Simulation summary

1. PtBaTeO₆ (space group P312): r²SCANh volume 15.4 Å³ per atom
2. Ga₃IrY₂ (space group Pmc2₁): r²SCAN+rVV10 volume 19.3 Å³ per atom
3. LaSb₂ (lanthanum diantimonide) (space group Cmce): r²SCAN+rVV10 volume 30.7 Å³ per atom
4. Li7W5O16 (space group P1): r²SCAN+U volume 11.1 Å³ per atom
5. Hf₃Se₂ (space group I4/mmm): vdW-DF-cx volume 20.5 Å³ per atom
6. ordered Rb₀.₇₅Li₀.₂₅O₂ (space group I4/mmm): HSE06 volume 18.0 Å³ per atom
7. CoZrAs (space group Pnma): r2SCAN volume 15.1 Å³ per atom
8. Al₈ZrC₇ (space group R3̄m): HSE06 volume 11.6 Å³ per atom